Calculated properties

When a Cr_Mg center in wurtzite magnesium selenide (sublattice concentration 1/24) is calculated with r²SCAN (remark: doubtful), the theoretical largest gap near E_F is 1.367 eV. As measured, undoped MgSe (zinc blende, F-43m) has a band gap of 4.05 eV (300 K). We ran Hartree-Fock on Hf substituting for Cu in Cu2CdSiS4 [Pmn21] (1 in 8) (remark: doubtful) and found that its theoretical largest gap near E_F is 6.094 eV. Measurements on undoped Cu2CdSiS4 (wurtz-stannite, Pmn21) find a band gap of 2.45 eV (300 K, indirect). We ran r2SCAN+rVV10 on a neutral Zn_Cd center in MgCdZn₂O₄ [I4̄, No. 82] (periodic cell with 32 atoms) and found that its theoretical largest gap near E_F is 1.373 eV and its theoretical occupied-unoccupied gap is 1.373 eV. When zinc silicate-V [Imma, No. 74] is calculated with r2SCAN+rVV10, the theoretical largest gap near E_F is 2.980 eV and the theoretical occupied-unoccupied gap is 2.980 eV. Experimentally, Zn2SiO4 (willemite, R-3) has a band gap of 5.4 eV. When a neutral K_Cs center in CsKPdH₂ [I4mm, No. 107] (periodic cell with 25 atoms) is calculated with r2SCAN50, the theoretical largest gap near E_F is 3.763 eV and the theoretical occupied-unoccupied gap is 3.763 eV. When a Ga_In center (site 4 of 6) in In₈P₅As₃ [Cm, No. 8] (12.5% Ga-doped) is calculated with HSE, the theoretical largest gap near E_F is 1.010 eV and the theoretical occupied-unoccupied gap is 1.010 eV. We ran HSE on Ba₃CaFe₂O₉ [P3̄m1, No. 164] and found that its theoretical largest gap near E_F is 2.218 eV, its theoretical occupied-unoccupied gap is 2.218 eV and its maximum spin magnetic moment on a single atom is 2.708 μB. When a neutral Cu interstitial in ScBi3Sb2Te9 [P3m1] (45-atom cell) is calculated with vdW-DF-C09, the theoretical largest gap near E_F is 0.485 eV and the theoretical occupied-unoccupied gap is 0.000 eV. We ran HSE on a Sb_As center in Rb₂GeAs₂ [Ibam, No. 72] (sublattice concentration 1/12) and found that its theoretical largest gap near E_F is 1.524 eV and its theoretical occupied-unoccupied gap is 1.524 eV. We ran GW (G₀W₀@HSE06) on Mg₃Nb₆O₁₁ [P3̄m1, No. 164] and found that its theoretical largest gap near E_F is 1.485 eV and its theoretical occupied-unoccupied gap is 1.485 eV. We ran r²SCAN on a Li_Cd center (site 1 of 3) in Cd₃SbBr₃ [Pm, No. 6] (sublattice concentration 1/12) and found that its theoretical largest gap near E_F is 0.577 eV and its theoretical occupied-unoccupied gap is 0.000 eV. We ran r²SCAN on strontium hexafluorogermanate (SrGeF₆) [R3̄, No. 148] and found that its theoretical largest gap near E_F is 7.295 eV and its theoretical occupied-unoccupied gap is 7.295 eV. When Ag₂HgGeSe₂Te₂ [C2, No. 5] is calculated with GW (G₀W₀@HSE06), the theoretical largest gap near E_F is 0.423 eV and the theoretical occupied-unoccupied gap is 0.423 eV. When a Pt_Ni center in CdI2-type nickel dioxide (sublattice concentration 1/9) is calculated with B3PW91, the theoretical largest gap near E_F is 2.486 eV and the theoretical occupied-unoccupied gap is 2.486 eV. We ran HSE on CdHgTe₂ [P3₁21, No. 152] and found that its theoretical largest gap near E_F is 1.449 eV and its theoretical occupied-unoccupied gap is 1.449 eV. When a neutral Zr_Hf center in HZO (HfZrO₄) [I4₁/amd, No. 141] (periodic cell with 24 atoms) is calculated with HSE, the theoretical largest gap near E_F is 5.100 eV and the theoretical occupied-unoccupied gap is 5.100 eV. When a neutral Liᵢ center in Cs₂Rb₂OBr₂ [I4/mmm, No. 139] (periodic cell with 35 atoms) is calculated with HSE, the theoretical largest gap near E_F is 2.052 eV and the theoretical occupied-unoccupied gap is 0.000 eV. When a neutral V_O center in a sheet of CaO₄Cl₂ (periodic cell with 28 atoms) is calculated with HSE, the theoretical largest gap near E_F is 4.600 eV and the theoretical occupied-unoccupied gap is 4.600 eV. When an In_Ga center (site 3 of 5) in Ga₇BAs₄Sb₄ [Amm2, No. 38] (sublattice concentration 1/14) is calculated with PBEsol0, the theoretical largest gap near E_F is 1.231 eV and the theoretical occupied-unoccupied gap is 1.231 eV. We ran HSE06+D3(BJ) on ZrSn₄S₇Se₃ [P3m1, No. 156] and found that its theoretical largest gap near E_F is 1.267 eV and its theoretical occupied-unoccupied gap is 1.267 eV. We ran DD-PBE0 on Rb2SrCaAs2 [P-4m2] and found that its theoretical largest gap near E_F is 2.016 eV and its theoretical occupied-unoccupied gap is 2.016 eV. When a Ge_Cr center in Tl₂Cr₂PbO₈ [R3̄m, No. 166] (sublattice concentration 1/4) is calculated with HSE, the theoretical largest gap near E_F is 2.255 eV and the theoretical occupied-unoccupied gap is 2.255 eV. When a Cs_Rb center (4-fold site) in Rb₂PdO₂ [Cmc2₁, No. 36] (sublattice concentration 1/12) is calculated with GGA-PBEsol, the theoretical largest gap near E_F is 1.147 eV and the theoretical occupied-unoccupied gap is 1.147 eV. When BiInSb2Te6 [P1] is calculated with M11, the theoretical largest gap near E_F is 3.749 eV and the theoretical occupied-unoccupied gap is 3.749 eV.